Computed values

According to r²SCAN, Ti₂PtN [R-3m] has a Ti 3d partial density of states at the Fermi level per eV per Ti atom of 0.72, a Pt 5d partial density of states at the Fermi level per eV per Pt atom of 0.32 and a N 2p partial density of states at the Fermi level per eV per N atom of 0.051.
According to r²SCAN, V12Pt3Ga [Pmmm] has a V 3d partial density of states at the Fermi level per eV per V atom of 1.06, a Pt 5d partial density of states at the Fermi level per eV per Pt atom of 0.31, a Ga 4s partial density of states at the Fermi level per eV per Ga atom of 0.016 and a Ga 4p partial density of states at the Fermi level per eV per Ga atom of 0.14.
At the r²SCAN level, TaNi₂Ir [Cmcm] shows a Ta 5d partial density of states at the Fermi level per eV per Ta atom of 0.17, a Ni 3d partial density of states at the Fermi level per eV per Ni atom of 0.30 and an Ir 5d partial density of states at the Fermi level per eV per Ir atom of 0.19.
According to r²SCAN, PtIn₄ [P4/mmm] has a Pt 5d partial density of states at the Fermi level per eV per Pt atom of 0.24, an In 5s partial density of states at the Fermi level per eV per In atom of 0.063 and an In 5p partial density of states at the Fermi level per eV per In atom of 0.39.
According to r²SCAN, MnRh8Pt2 [C2/m] has a Mn 3d partial density of states at the Fermi level per eV per Mn atom of 0.64, a Rh 4d partial density of states at the Fermi level per eV per Rh atom of 1.33 and a Pt 5d partial density of states at the Fermi level per eV per Pt atom of 0.94.
According to r²SCAN, Sc₃HfNi₄ [I4/mmm] has a Sc 3d partial density of states at the Fermi level per eV per Sc atom of 0.53, a Hf 5d partial density of states at the Fermi level per eV per Hf atom of 0.75 and a Ni 3d partial density of states at the Fermi level per eV per Ni atom of 0.49.
At the r²SCAN level, HfVZn₄ [F-43m] shows a Hf 5d partial density of states at the Fermi level per eV per Hf atom of 0.57, a V 3d partial density of states at the Fermi level per eV per V atom of 0.89 and a Zn 3d partial density of states at the Fermi level per eV per Zn atom of 0.010.
At the r²SCAN level, Ca₅MgGa₆ [Immm] shows a Ca 3d partial density of states at the Fermi level per eV per Ca atom of 0.25, a Ga 4s partial density of states at the Fermi level per eV per Ga atom of 0.043 and a Ga 4p partial density of states at the Fermi level per eV per Ga atom of 0.34.